Computed values

* Sc₄ZrCd₅ in P4/mmm: HSE12s density of states within about 0.2 eV of the Fermi level 0.616 states/eV per atom
* CoPd2PtS6 in R-3: HISS density of states within about 0.2 eV of the Fermi level 0.312 states/eV per atom
* V5Cr3 in P4/mmm, +2% uniaxial strain along [110], other dimensions held: DFT (LDA) density of states within about 0.2 eV of the Fermi level 1.178 states/eV per atom
* WNi₄Al₃ in I4/mmm, on the lattice of WRu4Al3: DFT-PBEsol density of states within about 0.2 eV of the Fermi level 0.595 states/eV per atom
* Sc₂AuAl₄Ge₂ in I4/mmm: DFT-PBEsol density of states within about 0.2 eV of the Fermi level 0.391 states/eV per atom
* HfPo in Fm-3m: DFT-r2SCAN density of states within about 0.2 eV of the Fermi level 1.040 states/eV per atom, energy relative to the NiAs type structure 451.3 meV/atom
* RuO₂ in C2/m, +0.5% biaxial strain in the (001) plane: DFT-r2SCAN density of states within about 0.2 eV of the Fermi level 0.509 states/eV per atom, energy relative to the unstrained cell 0.366 meV/atom, mean in-plane stress, positive in tension 1.196 GPa
* YGa3 in Pm-3m: DFT-PBEsol density of states within about 0.2 eV of the Fermi level 0.396 states/eV per atom, mean Fermi velocity 7.784 10⁵ m/s
* WFe2Ni in P4/mmm: DFT-PBEsol density of states within about 0.2 eV of the Fermi level 0.874 states/eV per atom, mean Fermi velocity 2.525 10⁵ m/s, spin polarisation near the Fermi level -31.73 %, largest spin moment on one atom 0.997 μB, magnetocrystalline anisotropy per volume (positive for an easy axis) 1.263 MJ/m³, orbital moment of the most magnetic element 0.035 μB
* TiCo₂IrSi₅ in P3m1: DFT-HSE06 density of states within about 0.2 eV of the Fermi level 0.339 states/eV per atom
* Sc4RhAu2Ga in R-3m, at 6 GPa: MS2 density of states within about 0.2 eV of the Fermi level 0.593 states/eV per atom
* Mn₂B in I4/mcm: SCAN density of states within about 0.2 eV of the Fermi level 0.782 states/eV per atom
* ordered Ge₀.₅Sn₀.₅MoC in I-4m2: DFT-r2SCAN density of states within about 0.2 eV of the Fermi level 0.651 states/eV per atom
* Li in I4/mmm: DFT-HSE06 density of states within about 0.2 eV of the Fermi level 0.423 states/eV per atom, mean Fermi velocity 9.511 10⁵ m/s, shear modulus (Hill average) 5.11 GPa, Young's modulus (Hill average) 13.59 GPa, elastic constant C11 23.62 GPa, elastic constant C12 4.16 GPa; vs lab value: Li (bcc, Im-3m): shear modulus 4.3 GPa, Young's modulus 11.47 GPa (83 K)
* Mg₂LaInSi in I4mm: optB86b-vdW density of states within about 0.2 eV of the Fermi level 0.597 states/eV per atom
* Ca₂Au₄GaGe₃ in P-4m2, at 8 GPa: DFT-PBEsol (remark: doubtful: the average over energy may be far from the value at the Fermi level itself, and can even change the other way) density of states within about 0.2 eV of the Fermi level 0.364 states/eV per atom